Computed values

Calculations on the (0 0 1) ε-iron monosilicide surface (space group P213, No. 198) (13.3 Å thick film) with LAK (remark: doubtful: it includes the strain energy of another functional's geometry) yield a surface energy per unit area of 2.64 J/m^2. With SevenNet-0 (machine-learned potential), we obtain for the (10-10) trigonal Al3 Cu2 surface (space group P-3m1, No. 164) (10.8 Å thick film) a surface energy per unit area of 1.12 J/m^2. Calculations on the (11-20) trigonal Al1 As4 Ga3 surface (space group P3m1, No. 156) (4.1 Å thick film) with CHGNet 0.3.0+D3(BJ) (machine-learned potential) yield a surface energy per unit area of 0.54 J/m^2. Calculations on the (1 1 0) cubic Li1 Mg2 Pt1 surface (space group Fm-3m, No. 225) (9.0 Å thick film) with DFT-PBEsol yield a surface energy per unit area of 1.09 J/m^2. With MACE-MPA-0 (machine-learned potential), we obtain for the (0 1 0) orthorhombic Hf1 S3 Sn1 surface (space group Pnma, No. 62) (5.5 Å thick film) a surface energy per unit area of 0.51 J/m^2. With LAK, we obtain for the (0 0 1) orthorhombic barium chloride surface (4.7 Å thick film) (remark: doubtful: it includes the strain energy of another functional's geometry) a surface energy per unit area of 0.28 J/m^2. Calculations on the (110) surface of SnHfO4 (space group I41md) (7.3 Å film) with DFT-r2SCAN yield a surface energy per unit area of 1.53 J/m^2. With PET-OMat-S (machine-learned potential), we obtain for the (0 0 1) orthorhombic Cr1 Fe2 surface (space group Fmmm, No. 69) (17.8 Å thick film) (remark: not the ground state) a surface energy per unit area of 2.55 J/m^2. With RPBE, we obtain for the (110) surface of Ni2GeSi (space group Pmm2) (6.9 Å film) (remark: doubtful: it includes the strain energy of another functional's geometry) a surface energy per unit area of 0.62 J/m^2. With DFT (LDA), we obtain for the (0 1 0) surface of löllingite (iron diarsenide) (17.6 Å thick film) (remark: doubtful) a surface energy per unit area of 1.75 J/m^2. Calculations on the (11-20) trigonal Fe1 Mn1 Te2 surface (space group P-3m1, No. 164) (4.1 Å thick film) with MACE-MPA-0 (machine-learned potential) yield a surface energy per unit area of 0.14 J/m^2. Calculations on the (10-10) surface of trigonal V2C (divanadium carbide) (space group P-3m1, No. 164) (7.5 Å thick film) with PET-OMat-S (machine-learned potential) yield a surface energy per unit area of 3.15 J/m^2.